With r2SCAN+rVV10, we obtain for the etch reaction ZrF4(s) + CH3CN(g) → ZrF4(CH3CN)(g) of ZrF4 bulk (space group C2/c) an overall reaction energy per atom removed of 1.78 eV.
With rev-vdW-DF2//r2SCAN+rVV10, we obtain for the reaction Al* + 3 HCOOH(g) → Al vacancy holding 3 H + Al(HCOO)3(g) at a top Al atom (originally bonded to 3 O) on clean α-Al2O3(0001) (surface area of 1.37 nm² per cell) (remark: r2SCAN+rVV10 missed its lab check on which materials etch) an overall reaction energy per atom removed of -1.89 eV.
Calculations on the etch reaction MgCl2(s) + 2 PEt3(g) → MgCl2(PEt3)2(g) of MgCl2 bulk (space group R-3m) with HSE06-D3(BJ)//r2SCAN+rVV10 (remark: only r2SCAN+rVV10 has a lab check's verdict) yield an overall reaction energy per atom removed of 0.28 eV.
With RPBE//r2SCAN+rVV10, we obtain for the reaction Hf* + 4 F* + 4 Hacac(g) → Hf vacancy + Hf(acac)4(g) + 4 HF(g) at a top Hf atom (originally bonded to 6 F) on HfF4(100) slab (surface area of 1.52 nm² per cell) (remark: r2SCAN+rVV10 missed its lab check on which materials etch) an overall reaction energy per atom removed of 2.69 eV.
Calculations on the reaction Al* + 3 F* + 2 PMe3(g) → Al vacancy + AlF3(PMe3)2(g) at a top Al atom (originally bonded to 5 F) on α-AlF3(01-12) at its fivefold site (1.92 nm² cell) with ωB97M-V//r2SCAN+rVV10 (remark: not checked against measurements) yield an overall reaction energy per atom removed of 3.35 eV.
Calculations on the reaction In* + 3 F* + 2 HCOOH(g) → In vacancy + InF(HCOO)2(g) + 2 HF(g) at a top In atom (originally bonded to 3 O and 3 F) on F-covered bixbyite In2O3(111) with 3.4 F atoms per nm² (surface area of 1.78 nm² per cell) with rev-vdW-DF2//r2SCAN+rVV10 (remark: r2SCAN+rVV10 missed its lab check on which materials etch) yield an overall reaction energy per atom removed of 4.58 eV.
With r2SCAN+rVV10, we obtain for the reaction Ga* + 3 Hacac(g) → Ga vacancy holding 3 H + Ga(acac)3(g) at a top Ga atom (originally bonded to 3 O) on adsorbate-free β-Ga2O3(010) (surface area of 1.37 nm² per cell) (remark: this method missed its lab check on which materials etch; the surface is metastable, as it has a lower form) an overall reaction energy per atom removed of -4.05 eV.
With HSE06-D3(BJ)//r2SCAN+rVV10, we obtain for the reaction Hf* + 4 F* + 2 C2H6(g) → Hf vacancy + HfF2(C2H5)2(g) + 2 HF(g) at a top Hf atom (originally bonded to 6 F) on amorphous HfF4 (surface area of 1.39 nm² per cell) (remark: r2SCAN+rVV10 missed its lab check on which materials etch; one site of one small amorphous model) an overall reaction energy per atom removed of 7.35 eV.
Calculations on the reaction Cu* + 2 Hacac(g) → Cu vacancy holding 2 H + Cu(acac)2(g) at a top Cu atom (originally bonded to 3 O) on bare CuO(111) surface (surface area of 1.39 nm² per cell) with r2SCAN+rVV10 (remark: this method missed its lab check on which materials etch; another spin state is close in energy; r2SCAN+rVV10 distorts this crystal's cell) yield an overall reaction energy per atom removed of -0.68 eV.
With r2SCAN+rVV10, we obtain for the etch reaction InF3(s) + 2 C2H6(g) → InF(C2H5)2(g) + 2 HF(g) of bulk InF3 (space group R-3c) an overall reaction energy per atom removed of 5.11 eV.
With RPBE//r2SCAN+rVV10, we obtain for the reaction Al* + 3 F* + 2 CO(g) → Al vacancy + AlF3(CO)2(g) at a top Al atom (originally bonded to 4 F and 2 O) on amorphous AlOF (in a rebuilt form of the surface, 1.39 nm² cell) (remark: not checked against measurements; one site of one small amorphous model) an overall reaction energy per atom removed of 2.33 eV.
With HSE06-D3(BJ)//r2SCAN+rVV10, we obtain for the reaction Zn* + 2 F* + Zn(C2H5)2(g) → Zn vacancy + 2 ZnF(C2H5)(g) at a top Zn atom (originally bonded to 4 F and 1 O) on surface-fluorinated wurtzite ZnO(10-10), θ(F) = 11.9 nm⁻² (surface area of 1.34 nm² per cell) (remark: r2SCAN+rVV10 missed its lab check on which materials etch; the surface is metastable, as it has a lower form) an overall reaction energy per atom removed of 2.03 eV.